r²SCAN gives a (010)-oriented surface of beta-lithium gallium oxide (terminated by LiGaO2 over LiGaO2) an O surface-atom displacement along the outward normal, referenced to the slab center of -0.05 angstrom, a Li surface-atom displacement along the outward normal, referenced to the slab center of -0.02 angstrom and a Ga surface-atom displacement along the outward normal, referenced to the slab center of -0.33 angstrom. r²SCAN predicts that a (001)-oriented surface of tetragonal copper selenophosphate [I-42m] (terminated by half a layer of Cu over 2 Se) has a Cu surface-atom displacement along the outward normal, referenced to the slab center of -1.10 angstrom. r²SCAN gives a (211)-oriented surface of filled beta-manganese Mo3Co2N (terminated by Mo over 2 Mo) a Mo surface-atom displacement along the outward normal, referenced to the slab center of -0.22 angstrom. r²SCAN+U predicts that the (110) surface of Bi3FeO6 [Cmc21] (ending in O over Bi, O and Fe) has an O surface-atom displacement along the outward normal, referenced to the slab center of -0.32 angstrom. r²SCAN predicts that a (010)-oriented surface of triclinic silver(I) disulfate [P-1] (terminated by O over O) has an O surface-atom displacement along the outward normal, referenced to the slab center of -0.31 angstrom. r²SCAN predicts that a (112)-oriented surface of tetragonal ScRh2Ge [I4/mmm] (terminated by ScRh2Ge over ScRh2Ge) has a Rh surface-atom displacement along the outward normal, referenced to the slab center of -0.20 angstrom, a Sc surface-atom displacement along the outward normal, referenced to the slab center of 0.11 angstrom and a Ge surface-atom displacement along the outward normal, referenced to the slab center of -0.02 angstrom. r²SCAN gives a (10-1)-oriented surface of monoclinic Ca13Al14 [C2/m] (terminated by 2 Ca over Ca) a Ca surface-atom displacement along the outward normal, referenced to the slab center of -0.34 angstrom. r²SCAN+rVV10 predicts that the (100) surface of Ag2HgGeTe2S2 [C2] (ending in Ag over Te) has an Ag surface-atom displacement along the outward normal, referenced to the slab center of -1.17 angstrom. r²SCAN predicts that a (100)-oriented surface of monoclinic Zr5Mo [C2/m] (terminated by Zr over Zr and ZrMo) has a Zr surface-atom displacement along the outward normal, referenced to the slab center of -0.14 angstrom. r²SCAN predicts that a (102)-oriented surface of tetragonal Sc2IrPt [P4/mmm] (terminated by Sc2IrPt over Sc2IrPt) has a Sc surface-atom displacement along the outward normal, referenced to the slab center of 0.05 angstrom, a Pt surface-atom displacement along the outward normal, referenced to the slab center of -0.14 angstrom and an Ir surface-atom displacement along the outward normal, referenced to the slab center of -0.24 angstrom. r²SCAN predicts that the (10-10) surface of MgZr3C2 [P63/mmc] (ending in 0.5 Mg (out of MgZr) over Zr (out of ZrC), C (out of ZrC), Mg0.5Zr (out of MgZr) and ZrC) has a Mg surface-atom displacement along the outward normal, referenced to the slab center of -0.87 angstrom. r²SCAN predicts that the (10-10) surface of Ni31Si12 [P321] (ending in Ni over Ni2Si) has a Ni surface-atom displacement along the outward normal, referenced to the slab center of -0.34 angstrom. r²SCAN gives a (011)-oriented surface of orthorhombic trirubidium phosphate [Pnma] (terminated by Rb over Rb and O) a Rb surface-atom displacement along the outward normal, referenced to the slab center of -0.42 angstrom. r²SCAN gives a (010)-oriented surface of monoclinic CuSi2P3 [Cc] (terminated by CuSiP2 over Si2P2) a P surface-atom displacement along the outward normal, referenced to the slab center of 0.09 angstrom, a Cu surface-atom displacement along the outward normal, referenced to the slab center of -0.45 angstrom and a Si surface-atom displacement along the outward normal, referenced to the slab center of -0.57 angstrom. r²SCAN predicts that a (100)-oriented surface of monoclinic aluminum orthovanadate [C2/m] (terminated by O over V) has an O surface-atom displacement along the outward normal, referenced to the slab center of -0.14 angstrom. r²SCAN predicts that a (100)-oriented surface of forsterite (dimagnesium silicate) (terminated by Mg over 2 O) has a Mg surface-atom displacement along the outward normal, referenced to the slab center of -0.40 angstrom.